Simulation summary

compound & space group & functional & result \\
\hline
FeB2O4 & P-1 & r2SCAN+U & theoretical smallest direct gap 3.33 eV \\
triclinic C$_{16}$H$_{18}$N$_4$O$_2$ & P$\bar{1}$ & r2SCAN+rVV10 & E above hull 162 meV/atom; E$_{coh}$ per atom 4.92 eV per atom; mass density 1.47 g/cm^3 \\
tetragonal CaPdAgAu & I$\bar{4}$m2 & r²SCAN & average QTAIM atomic volume of Ca 11.9 Å³; average QTAIM atomic volume of Pd 20.4 Å³; average QTAIM atomic volume of Ag 19.2 Å³; average QTAIM atomic volume of Au 23.4 Å³ \\
orthorhombic Sc$_2$RhCuIn$_4$ & Amm2 & r²SCAN & elastic stiffness constant C$_{44}$ 32.6 GPa; elastic stiffness constant C$_{55}$ 55.5 GPa; elastic stiffness constant C$_{66}$ 75.1 GPa \\
rhombohedral Ag$_3$Zn$_8$Ga$_2$ & R$\bar{3}$m & r²SCAN & first-neighbor distance r(Zn–Ga) 2.41 angstrom; shortest Zn–Zn distance 2.51 angstrom; first-neighbor distance r(Ag–Zn) 2.59 angstrom; first-neighbor distance r(Ag–Ga) 3.00 angstrom \\
tetragonal Ga$_5$Al$_4$ & I4/mmm & r²SCAN & L* 97; CIELAB red-green coordinate a* 0.00; CIELAB yellow-blue coordinate b* 0.00; C* value in CIELAB color space 0.00 \\
cubic TaV$_2$Ru & F$\bar{4}$3m & r²SCAN & ε$_2$^inter(3 eV) 22; ε$_2$^inter(5 eV) 16 \\
rhombohedral Hf$_3$TiS$_8$ & R$\bar{3}$m & r2SCAN+rVV10 shifted to the HSE06 gap & theoretical offset of the absorption onset above the band gap 0.11 eV; energy at which direct absorption first reaches 10 per micrometre 2.38 eV; α$_{dir}$(589 nm) 4.7 per μm; ideal solar cell efficiency for a 0.5 μm thick absorber with direct absorption only 29.1 % \\